Calculated properties

Compound, Symmetry, System, Theory, Remark, Result
clean Ta(110) single-crystal surface, -, "ordered monolayer of the thiol C18H38S (R-SH → RS* + ½ H2, R = octadecyl), grafting density 3.72 molecules/nm², 2 per simulation cell", rev-vdW-DF2, -, number of gauche dihedrals in the tail chains 0 per cell; number of adsorbate–surface bonds averaged over the molecules 4 per molecule; average length of the bonds between the molecule's sulfur and surface tantalum 2.59 Å
CH3CH2C* → CH3CHC* + H* on Rh(100), -, -, optB88-vdW//rev-vdW-DF2, not checked against measurements, "energy change of the surface reaction, each species adsorbed on its own 0.09 eV"
BN, F-43m, "Zn migration by the interstitial mechanism, path: the lowest for long-range travel, charge 0", r2SCAN meta-GGA, not checked against measurements, "energy barrier to migration with the cell volume changed hydrostatically by -1.5% 3.913 eV; energy barrier to migration with the cell volume changed hydrostatically by +1.5% 4.046 eV; diffusion barrier with +2% equibiaxial strain applied in the (001) plane (most favourable orientation) 4.320 eV; migration energy at -1% strain under uniaxial stress along [110], most favorable orientation 3.896 eV; migration energy at +1% strain under uniaxial stress along [110], most favorable orientation 3.981 eV"
carbon-doped oxide (SiCOH) with one CH3 for every three Si (amorphous Si30C10O55H30 model), -, "reaction Si-CH3 + CH3OH → Si-OCH3 + CH4 of one molecule with one Si-CH3 bond, prior to the molecule's approach to one 1.84 Å bond taken as typical, where the attacked silicon bonds to 3 O and 1 C and the departing carbon to 3 H and 1 Si, making angles of 109°, 111° and 112° with the bond", r²SCAN+rVV10, the glass is a bond-switching model, net atomic charge on the attacked Si (Bader) 3.16 e; QTAIM charge of the leaving C atom -0.74 e
Si(100)(2×1) with two H atoms per dimer (one on each Si), -, "etch step (*Si)2(*SiH)Si• + IF5(g) → (*Si)2(*SiH)SiF + IF4(g) (the dangling bond taking F from IF5), periodic slab with a lateral area of 1.18 nm²", RPBE//r²SCAN+rVV10, not checked against measurements, energy of adsorption before reaction (negative = favourable) 0.21 eV
"GaN(10-10) with OH singly capping each uppermost Ga and H singly capping each uppermost N, at an adsorbed HCl loading of 6.1 per nm²", -, "removal of one surface atom as NH3(g), lateral cell area of 0.99 nm²", HSE06//r²SCAN+rVV10, "not checked against measurements; a rebuilt layer, which a real surface needn't reach; an upper bound", "energy of removal at the most favourable site found, using surface ligands where any are needed 1.06 eV"
[Au(HSO4)(H2O)3]²⁺(aq) ⇌ [Au(HSO4)(OH)(H2O)2]⁺(aq) + H⁺(aq), -, "ligand, in any protonation state: sulfate", LC-ωPBE-D3(BJ)/SMD//B3LYP-D4 with no outer waters and a literature proton hydration energy, the same calculation in ωB97M-V/SMD missed its lab check; the method's mean absolute error on like measurements is 4.1 log units, acid ionization constant (pK_a) at 25 °C -15.7
C-type Y2O3, -, "complex formed by a germanium-for-yttrium substitution and a missing yttrium atom, charge -1, spin 1/2, on the Y site with 6 O at a mean 2.28 Å and the Y site with 6 O at a mean 2.28 Å, about C1 symmetry, nucleus: Y with 6 O at 2.24 to 2.33 Å, 5.05 Å from the atom with the most spin", PBEsol on HSE06 geometries, this charge is never the stable one, spin density integrated over the atom's Voronoi cell 0.002 electrons
fluorine-terminated m-HfO2(001) with a bridging F density of 7.6 nm⁻², -, "surface Hf atom (bonded to 4 O and 2 F, and to Cl of the adsorbate; 1.0 Å below the adsorbate-free surface's top heavy atom) beside intact adsorbed TiCl4, adsorbate coverage of 0.95 per nm²", PBEsol ΔSCF on r²SCAN+rVV10 geometries, "its lab check passed, but had no case like this; one of several forms of this termination; the surface is metastable, as it has a lower form; its calibration, in a metal, may not carry over; less sure for a transition metal in a compound", "E_B(Hf 4f7/2) (adsorbate-free surface E_vac = 0, calibrated to one experimental line) 22.20 eV"
beta-Si3N4, P63/m, "Tc on Si's site, charge -2, spin 1/2, about C1 symmetry, nucleus: Si with 4 N at 1.64 to 1.77 Å, 2.94 Å from the atom with the most spin", HSE06 hybrid DFT, the isotropic part lacks core polarization, eigenvalue of A(²⁹Si) closest to zero -15.8 MHz; middle principal silicon-29 HFC value by magnitude -16.5 MHz; largest-magnitude principal value of the ²⁹Si hyperfine tensor -20.1 MHz
polar Pca2_1 Hf0.5Zr0.5O2(001) slab between the (111) faces of two silver electrodes shorted together, -, "monodomain ordered-alloy ferroelectric 8 cation layers thick, fcc Ag constrained to its in-plane lattice, abrupt interfaces, polarization with respect to Fm-3m fluorite", LDA on r²SCAN+rVV10 geometries, the same calculation in HSE06 missed its lab check, electron SBH at the interface on the head side of the polarization vector 1.97 eV; hole SBH at the interface on the head side of the polarization vector 2.02 eV
amorphous WO3, -, "reaction W-O + H2 → W-H + H-O of one molecule with one W-O bond, at one 1.7 Å bond picked for a low product, with the attacked W bonded to 4 O, and the leaving O to 1 W, at the transition state", r²SCAN+rVV10, "a learned potential made the glass; its cells are open ones, with large voids; reducing the cations instead may be far more favourable; the attacked bond doesn't fully break", imag. freq. (rest of host fixed) 1384 cm^-1; distance between the attacked W and the leaving O 1.81 Å; W···H separation of the attacked centre and the guest molecule's attacking atom 1.87 Å; distance between the molecule's attacking and transferred hydrogen atoms 1.20 Å; distance between the leaving-group oxygen and the transferring hydrogen 1.18 Å
gas-phase dissociative ionization e⁻ + Te(NEtMe)2 → Te(NEtMe) + NEtMe⁺ (rearranged) + 2 e⁻, -, -, r²SCAN-D4//ωB97X-D3(BJ), not checked against measurements, thermodynamic threshold (T = 0 K) 6.81 eV
amorphous In-Ga-Zn oxide (In:Ga:Zn = 2:1:3), -, "O atom (neighbours Zn at 1.95 Å (which has 4 O), Zn at 2.02 Å (5 O), Zn at 2.11 Å (5 O), In at 2.19 Å (5 O)), defect-free, quenched sample 2, 1 eV broadening, energy scale calibrated to ZnO's measured peak", LAK with a full core hole on r²SCAN geometries, not checked against measurements; a learned potential made the glass, maximum cross-section σ_max of the 1st of 2 O K-edge absorption peaks 1.23 Mb; cross section at the 2nd of 2 maxima in the O K-edge NEXAFS 0.45 Mb
Pt at the CSL interface of Cu(111) with two graphene layers, -, "lowest-energy configuration, one solute atom per 0.66 nm² of interface, 12:13 surface-cell coincidence, in-plane rotation of 16.1°, in-plane strains of -1.5% and -1.5% in the graphene", r²SCAN+rVV10, "an idealized interface, with no sites tried inside the graphene", nearest Cu neighbor distance of the Pt solute 2.55 Å; nearest C neighbor distance of the Pt solute 3.43 Å; q_Bader of the Pt solute -0.68 e; Voronoi volume of the Pt solute 14.7 Å3
gaseous NiF2, -, -, ωB97M-V//ωB97X-D3(BJ), -, 2S+1 (ground state) 3